DFT results

2H-NbSe2 (space group P63/mmc), +4.5% uniaxial strain along [1-100]; HSE06+D3(BJ); computed band gap: 0.0 eV [measured: unstrained NbSe2 (2H, P63/mmc): band gap 0 eV (a metal, no gap)]
Cd2SnGeBi4 (space group Ama2); HSE06; computed band gap: 0.0 eV
Ni3AuAl2 (space group P6/mmm); PBEsol+DMFT; computed band gap: 0.0 eV
CuIrCoSn (space group F-43m); WC; computed band gap: 0.0 eV
InGa5Te3Se3 (space group Cm), at 1.5 GPa; rev-vdW-DF2; computed band gap: 0.6 eV
PbCd2SSe2 (space group P3m1), on the lattice of PbGe2SSe2; LDA; computed band gap: 0.0 eV
YCuGa (space group C2/m), on the lattice of YAgGa; PBEsol; computed band gap: 0.0 eV
Cu2FeSiS4 (space group Pmn21), spins up-up-down-down; HSE06; computed band gap: 2.3 eV